Computed values

formula  symmetry  case  method  remark  result
the aqueous cleavage of the Si-O bond of Si(OH)3-OSn(OH)3 (a cluster model of a silicate of Sn) by HF  -  3 further explicit waters, etchant at 1 mol/L, associative path  LC-ωPBE-D3(BJ)/SMD//B3LYP-D4  this method missed its lab check; the change with temperature is unreliable; the metal has fewer neighbors than in many solids, so may react far more easily than its film; the metal may hold too few waters; forms with a further bridge, which can be much lower, were left out  log10 of the pseudo-first-order Eyring rate constant per bond in s⁻¹ at 80 °C and 1 mol/L etchant 5.8
interstitial hydrogen near the interfaces of SiO2 with the two polar faces of 4H-SiC (model 3)  -  0.1 Å into the amorphous SiO2 from interface 2, the C face, (000-1), of 4H-SiC against SiO2, bonded to 1 C at charge +1, bonded to 1 Si at charge -1  HSE06  one site in one model; its depth differs with its charge; this method missed its lab check  (+1/-1) charge transition level above the VBM of 4H-SiC 2.28 eV; +1/-1 ionization level below the CBM of 4H-SiC 0.85 eV; ε(+1/-1) − E_VBM, a-SiO2 4.91 eV; (+1/-1) charge transition level below the CBM of amorphous SiO2 2.56 eV
baddeleyite-type HfO2  -  Sc_{Hf}-In_{Hf}, charge -1, spin 1/2, about C1 symmetry, nucleus: O with 2 Hf at 2.05 to 2.07 Å and 1 Sc at 2.15 Å, 2.4 Å from the atom with the most spin  HSE06  a lower, rearranged state exists  isotropic ¹⁷O hyperfine constant A_iso -40.4 MHz; ¹⁷O anisotropic HFCC A_aniso (A∥ = A_iso + 2A_aniso) -34.7 MHz; electric quadrupole interaction constant eQV_zz/h of O-17 -3.31 MHz; quadrupole asymmetry parameter 0.53; ∫(ρ↑ − ρ↓) dV over the atom's Voronoi cell 0.210 electrons; s-orbital spin population in the atom's PAW sphere 0.006 electrons
bare m-ZrO2(-111) surface  -  ordered monolayer of the phosphonic acid C6H2F5O3P (R-PO(OH)2 → RPO3H* + H*, R = pentafluorophenyl, H* on a surface anion)  optB88-vdW on rev-vdW-DF2 geometries  this kind of calculation missed its lab check; at one density or more, protons moved, so the layer isn't quite the equation's product  more stable of the coverages 2.25 and 3.38 by energy per molecule 2.25 molecules/nm²
bare (110) face of GaAs  -  F atom (bonded to C; F-C 1.40 Å; one of 2 alike) of intact adsorbed hexafluorobutadiene, surface coverage 0.74 nm⁻²  r2SCAN+rVV10  -  perpendicular height above the outermost heavy atom of the adsorbate-free substrate 1.4 Å
Ti  P6_3/mmc  free-standing [10-10] nanowire (d = 0.59 nm), 8 atoms per unit cell  r2SCAN  not checked against measurements; partly reconstructed from the ideal cut; magnetic here, unlike the bulk, perhaps spuriously  energy per atom relative to the bulk crystal at 0 K 1.548 eV/atom; surface excess energy based on nominal area at 0 K 2.11 J/m2
IrAl  Pm-3m  random distribution of W on the Ir sublattice, Ir-site fraction 6%, overall site fraction 2.8/100, no phonons, direction-averaged  PBEsol + Kubo-Greenwood  the extrapolation to zero broadening is over 20% unsure; spin-orbit coupling, which is left out, would probably raise it  ρ_res 42.7 uOhm cm; residual electrical resistivity normalized by defect concentration 15 μΩ cm per % of sites
zircon-type ZrSiO4  -  point defect V_{Zr}, total magnetic moment 1 μB for q = +1 and 0 μB for q = 0  HSE06  the carrier changes its orbital on the way; such barriers missed their lab check, and real ones can be far lower  hole capture barrier from Marcus theory (initial charge state 0) 0.01 eV
alpha-GaN  -  point defect Pt_{i}, charge +4, atom: Ga with 4 N at 1.82 to 2.19 Å, 1 Pt at 2.45 Å and 1 Ga at 2.61 Å, 2.5 Å from the defect  PBEsol ΔSCF on r2SCAN geometries  such values missed their lab check, which had only other elements  Ga 2p core-level binding energy shift from the defect-free crystal 2.39 eV
amorphous phase of HfAl2O5  -  one Ar atom  rev-vdW-DF2 on r2SCAN+rVV10 geometries  not checked against measurements; a learned potential made the glass; in some cells the top is approximate, as no saddle converged, or one of the path's saddles is unconfirmed, so the barrier may be too low, or a lower path may be missing  gas permeation barrier, taken as the maximum insertion energy along the easiest path through the glass with respect to the free gas (median of 5 supercells) 5.33 eV
the aqueous cleavage of the Si-O bond of Si(CH3)F2-OSiH3 (a cluster model of a low-k organosilicate) by HF2⁻  -  3 further explicit waters, etchant at 1 mol/L, associative path  LC-ωPBE-D3(BJ)/SMD//B3LYP-D4  this method missed its lab check; the vibrations don't confirm a saddle  relative Gibbs energy of TS2 (hydrogen transfer, 25 °C, separated reactants as zero) 46.4 kJ/mol; TS3 free energy vs. free reactants (Si-O bond rupture, 25 °C) 60.3 kJ/mol
β-Ga2O3  -  V_{O}-N_{O}, first O site 3-coordinate by Ga, mean 1.91 Å, second O site 4-coordinate by Ga, mean 2.01 Å, spin-only moments 0 μB (charge +1) and 1 μB (charge 0), charge +1 in a higher-lying local minimum  HSE06 + one-dimensional multiphonon theory  one charge is never the lowest (negative U); one vibration describes it poorly; from an extrapolated curve; other routes probably dominate; such values missed their lab check badly, and real capture can be far faster  electron capture cross section by direct multiphonon emission at 300 K for the defect in charge state +1 1.6e-18 cm²; electron capture cross section by direct multiphonon emission at 150 K for the defect in charge state +1 1.1e-23 cm²; electron capture cross section by direct multiphonon emission at 450 K for the defect in charge state +1 9.7e-17 cm²; C_n (300 K, direct multiphonon capture, defect charge q = +1 before capture) 3.7e-11 cm³/s; thermal activation energy of σ_n near 300 K, electron capture at q = +1 0.32 eV
amorphous In-Ga-Zn-O (In:Ga:Zn = 4:2:3)  -  O atom (neighbours Ga at 1.87 Å (which has 4 O), In at 2.13 Å (4 O), In at 2.28 Å (6 O), In at 2.40 Å (6 O); H at 2.15 Å; 2.15 Å from the defect) at an O vacancy with one H 2.2 Å away (charge -1; as H on metal; the missing O was bonded to 2 In and 2 Ga; the metals nearest to the vacant site are In at 1.5 Å, Zn at 1.7 Å, In at 2.3 Å, Ga at 2.8 Å and Ga at 3.7 Å)  r2SCAN ΔSCF  not checked against measurements; a learned potential made the glass; metals trap two of the electrons, and in HSE06 such forms are almost never as stable as charge +1; without the cell's charged background, about 0.2 eV higher per unit of positive charge  oxygen 1s core-level binding energy minus its mean value in the film without defects -0.20 eV
amorphous-phase ZrF4  -  reaction Zr* + 4 F* + H2(g) → Zr vacancy + ZrHF3(g) + HF(g) at a top Zr atom (originally bonded to 6 F), in-plane supercell area: 1.39 nm2  HSE06-D3(BJ)//r2SCAN+rVV10  r2SCAN+rVV10 missed its lab check on which materials etch; one site of one small amorphous model  ΔE_overall per atom removed 4.79 eV
amorphous In-Zn oxide (In:Zn = 5:1)  -  O atom (bonded to 3 In and 1 Zn; 3.18 Å from the defect) at an O vacancy holding two H (charge 0; as two H on metals; the missing O was bonded to 3 In; nearest metals In at 1.8 Å, In at 2.3 Å, In at 2.4 Å, In at 3.1 Å and In at 3.3 Å)  HSE06 on r2SCAN geometries  such values missed their lab check; a learned potential made the glass  C_Q(¹⁷O) 2.39 MHz
La on Hf's site in amorphous Hf41Si11N48  -  mean over sites  PBEsol on r2SCAN geometries  not checked against measurements; a learned potential made the glass; some hops end in hardly any well; sites were chosen for an easy hop of the host's atom  activation barrier for a jump into an adjacent vacant Hf site 1.19 eV; activation energy offset from hafnium self-diffusion by vacancy hopping (migration energy difference minus vacancy binding energy) -1.34 eV